Computed values

At the r2SCAN+rVV10 level, Sr3AlP3 (Pnma, No. 62) shows an rms displacement of Sr along the a axis at 298 K of 0.102 Å, a root-mean-square displacement of strontium atoms along b at 298 K of 0.095 Å, a root-mean-square displacement of strontium along the c axis at 298 K of 0.101 Å, an rms displacement of Al along the a axis at 298 K of 0.092 Å, a root-mean-square displacement of aluminum atoms along b at 298 K of 0.091 Å and a root-mean-square displacement of aluminum along the c axis at 298 K of 0.087 Å.
According to r²SCAN, DyAsSe (Pnma) has an rms displacement of Se along the a axis at 298 K of 0.082 Å, a root-mean-square displacement of selenium atoms along b at 298 K of 0.072 Å and a root-mean-square displacement of selenium along the c axis at 298 K of 0.072 Å.
According to r2SCAN+rVV10, CaLa2Te4 (P2/m) has an rms displacement of Ca along the a axis at 298 K of 0.105 Å, a root-mean-square displacement of calcium atoms along b at 298 K of 0.113 Å, a root-mean-square displacement of calcium along the c axis at 298 K of 0.121 Å, an rms displacement of La along the a axis at 298 K of 0.118 Å, a root-mean-square displacement of lanthanum atoms along b at 298 K of 0.095 Å and a root-mean-square displacement of lanthanum along the c axis at 298 K of 0.099 Å.
At the r2SCAN+U level, Ca3Mn2O7 (Cmc21) shows an rms displacement of Ca along the a axis at 298 K of 0.070 Å, a root-mean-square displacement of calcium atoms along b at 298 K of 0.084 Å, a root-mean-square displacement of calcium along the c axis at 298 K of 0.086 Å, an rms displacement of Mn along the a axis at 298 K of 0.056 Å, a root-mean-square displacement of manganese atoms along b at 298 K of 0.052 Å and a root-mean-square displacement of manganese along the c axis at 298 K of 0.052 Å.
According to r²SCAN, MnFe6Ge6 (P6/mmm) has a root-mean-square displacement of manganese along the c axis at 298 K of 0.141 Å, a √⟨u_⊥c²⟩ of Mn at 298 K of 0.133 Å, a root-mean-square displacement of iron along the c axis at 298 K of 0.067 Å, a √⟨u_⊥c²⟩ of Fe at 298 K of 0.067 Å, a root-mean-square displacement of germanium along the c axis at 298 K of 0.070 Å and a √⟨u_⊥c²⟩ of Ge at 298 K of 0.080 Å.
At the r²SCAN level, BaSm2O4 (Pnma, No. 62) shows an rms displacement of Ba along the a axis at 298 K of 0.083 Å, a root-mean-square displacement of barium atoms along b at 298 K of 0.083 Å, a root-mean-square displacement of barium along the c axis at 298 K of 0.088 Å, an rms displacement of Sm along the a axis at 298 K of 0.073 Å, a root-mean-square displacement of samarium atoms along b at 298 K of 0.064 Å and a root-mean-square displacement of samarium along the c axis at 298 K of 0.070 Å.
According to r2SCAN+rVV10, BaZnGeSe4 (Ama2, No. 40) has an rms displacement of Ge along the a axis at 298 K of 0.113 Å, a root-mean-square displacement of germanium atoms along b at 298 K of 0.111 Å, a root-mean-square displacement of germanium along the c axis at 298 K of 0.094 Å, an rms displacement of Se along the a axis at 298 K of 0.118 Å, a root-mean-square displacement of selenium atoms along b at 298 K of 0.119 Å and a root-mean-square displacement of selenium along the c axis at 298 K of 0.114 Å.
According to r²SCAN, SrPdP (P6_3/mmc, No. 194) has a root-mean-square displacement of strontium along the c axis at 298 K of 0.092 Å, a √⟨u_⊥c²⟩ of Sr at 298 K of 0.096 Å, a root-mean-square displacement of palladium along the c axis at 298 K of 0.098 Å, a √⟨u_⊥c²⟩ of Pd at 298 K of 0.093 Å, a root-mean-square displacement of phosphorus along the c axis at 298 K of 0.116 Å and a √⟨u_⊥c²⟩ of P at 298 K of 0.090 Å.
According to r²SCAN, CdO (P6_3/mmc, No. 194) has a root-mean-square displacement of cadmium along the c axis at 298 K of 0.083 Å, a √⟨u_⊥c²⟩ of Cd at 298 K of 0.101 Å, a root-mean-square displacement of oxygen along the c axis at 298 K of 0.094 Å and a √⟨u_⊥c²⟩ of O at 298 K of 0.103 Å.
At the r2SCAN+rVV10 level, C4H8CuF2N2O2 (P21/c) shows an rms displacement of O along the a axis at 298 K of 0.154 Å, a root-mean-square displacement of oxygen atoms along b at 298 K of 0.142 Å, a root-mean-square displacement of oxygen along the c axis at 298 K of 0.125 Å, an rms displacement of F along the a axis at 298 K of 0.170 Å, a root-mean-square displacement of fluorine atoms along b at 298 K of 0.132 Å and a root-mean-square displacement of fluorine along the c axis at 298 K of 0.148 Å.
At the r2SCAN+U level, ZnFeCrO4 (Imma, No. 74) shows an rms displacement of Cr along the a axis at 298 K of 0.060 Å, a root-mean-square displacement of chromium atoms along b at 298 K of 0.054 Å, a root-mean-square displacement of chromium along the c axis at 298 K of 0.058 Å, an rms displacement of O along the a axis at 298 K of 0.069 Å, a root-mean-square displacement of oxygen atoms along b at 298 K of 0.068 Å and a root-mean-square displacement of oxygen along the c axis at 298 K of 0.068 Å.
According to r²SCAN, WC-type MoN has a root-mean-square displacement of molybdenum along the c axis at 298 K of 0.051 Å, a √⟨u_⊥c²⟩ of Mo at 298 K of 0.051 Å, a root-mean-square displacement of nitrogen along the c axis at 298 K of 0.077 Å and a √⟨u_⊥c²⟩ of N at 298 K of 0.063 Å.
According to r²SCAN, CuCoAlSe4 (P4_122, No. 91) has a root-mean-square displacement of copper along the c axis at 298 K of 0.098 Å, a √⟨u_⊥c²⟩ of Cu at 298 K of 0.098 Å, a root-mean-square displacement of cobalt along the c axis at 298 K of 0.081 Å, a √⟨u_⊥c²⟩ of Co at 298 K of 0.082 Å, a root-mean-square displacement of aluminum along the c axis at 298 K of 0.101 Å and a √⟨u_⊥c²⟩ of Al at 298 K of 0.095 Å.
At the r²SCAN level, GdOs2CP (Cmcm, No. 63) shows an rms displacement of Gd along the a axis at 298 K of 0.066 Å, a root-mean-square displacement of gadolinium atoms along b at 298 K of 0.067 Å, a root-mean-square displacement of gadolinium along the c axis at 298 K of 0.066 Å, an rms displacement of Os along the a axis at 298 K of 0.071 Å, a root-mean-square displacement of osmium atoms along b at 298 K of 0.056 Å and a root-mean-square displacement of osmium along the c axis at 298 K of 0.072 Å.
At the r2SCAN+rVV10 level, CuGaGeTe4 (I-4, No. 82) shows a root-mean-square displacement of copper along the c axis at 298 K of 0.129 Å, a √⟨u_⊥c²⟩ of Cu at 298 K of 0.125 Å, a root-mean-square displacement of gallium along the c axis at 298 K of 0.110 Å, a √⟨u_⊥c²⟩ of Ga at 298 K of 0.119 Å, a root-mean-square displacement of germanium along the c axis at 298 K of 0.105 Å and a √⟨u_⊥c²⟩ of Ge at 298 K of 0.106 Å.
According to r²SCAN, Ba2BN2F (Pnma) has an rms displacement of Ba along the a axis at 298 K of 0.103 Å, a root-mean-square displacement of barium atoms along b at 298 K of 0.103 Å, a root-mean-square displacement of barium along the c axis at 298 K of 0.113 Å, an rms displacement of B along the a axis at 298 K of 0.103 Å, a root-mean-square displacement of boron atoms along b at 298 K of 0.100 Å and a root-mean-square displacement of boron along the c axis at 298 K of 0.103 Å.
According to r²SCAN, BaMg2Si2O7 (C2/c, No. 15) has an rms displacement of Si along the a axis at 298 K of 0.077 Å, a root-mean-square displacement of silicon atoms along b at 298 K of 0.071 Å, a root-mean-square displacement of silicon along the c axis at 298 K of 0.075 Å, an rms displacement of O along the a axis at 298 K of 0.108 Å, a root-mean-square displacement of oxygen atoms along b at 298 K of 0.096 Å and a root-mean-square displacement of oxygen along the c axis at 298 K of 0.100 Å.
According to r2SCAN+rVV10, KGd2CuSe4 (Cmcm, No. 63) has an rms displacement of Cu along the a axis at 298 K of 0.122 Å, a root-mean-square displacement of copper atoms along b at 298 K of 0.122 Å, a root-mean-square displacement of copper along the c axis at 298 K of 0.111 Å, an rms displacement of Se along the a axis at 298 K of 0.089 Å, a root-mean-square displacement of selenium atoms along b at 298 K of 0.100 Å and a root-mean-square displacement of selenium along the c axis at 298 K of 0.107 Å.
According to r²SCAN, Zr2NiRuBi2 (I-42d) has a root-mean-square displacement of zirconium along the c axis at 298 K of 0.069 Å, a √⟨u_⊥c²⟩ of Zr at 298 K of 0.069 Å, a root-mean-square displacement of nickel along the c axis at 298 K of 0.075 Å, a √⟨u_⊥c²⟩ of Ni at 298 K of 0.075 Å, a root-mean-square displacement of ruthenium along the c axis at 298 K of 0.065 Å and a √⟨u_⊥c²⟩ of Ru at 298 K of 0.065 Å.
According to r²SCAN, β-FeP4 (C2/c) has an rms displacement of Fe along the a axis at 298 K of 0.051 Å, a root-mean-square displacement of iron atoms along b at 298 K of 0.049 Å, a root-mean-square displacement of iron along the c axis at 298 K of 0.052 Å, an rms displacement of P along the a axis at 298 K of 0.057 Å, a root-mean-square displacement of phosphorus atoms along b at 298 K of 0.059 Å and a root-mean-square displacement of phosphorus along the c axis at 298 K of 0.061 Å.
According to r2SCAN+rVV10, Ba2CaBi2 (Cmc2_1, No. 36) has an rms displacement of Bi along the a axis at 298 K of 0.111 Å, a root-mean-square displacement of bismuth atoms along b at 298 K of 0.127 Å and a root-mean-square displacement of bismuth along the c axis at 298 K of 0.147 Å.
According to r²SCAN, Tb3ONSe2 (C2/m, No. 12) has an rms displacement of N along the a axis at 298 K of 0.075 Å, a root-mean-square displacement of nitrogen atoms along b at 298 K of 0.076 Å, a root-mean-square displacement of nitrogen along the c axis at 298 K of 0.084 Å, an rms displacement of Se along the a axis at 298 K of 0.107 Å, a root-mean-square displacement of selenium atoms along b at 298 K of 0.077 Å and a root-mean-square displacement of selenium along the c axis at 298 K of 0.088 Å.
At the r²SCAN level, Mg2SnO4 (P4122) shows a root-mean-square displacement of magnesium along the c axis at 298 K of 0.071 Å, a √⟨u_⊥c²⟩ of Mg at 298 K of 0.071 Å, a root-mean-square displacement of tin along the c axis at 298 K of 0.058 Å, a √⟨u_⊥c²⟩ of Sn at 298 K of 0.057 Å, a root-mean-square displacement of oxygen along the c axis at 298 K of 0.070 Å and a √⟨u_⊥c²⟩ of O at 298 K of 0.070 Å.
According to r²SCAN, La2AgS4 (P21/c) has an rms displacement of Ag along the a axis at 298 K of 0.161 Å, a root-mean-square displacement of silver atoms along b at 298 K of 0.178 Å, a root-mean-square displacement of silver along the c axis at 298 K of 0.132 Å, an rms displacement of La along the a axis at 298 K of 0.101 Å, a root-mean-square displacement of lanthanum atoms along b at 298 K of 0.090 Å and a root-mean-square displacement of lanthanum along the c axis at 298 K of 0.100 Å.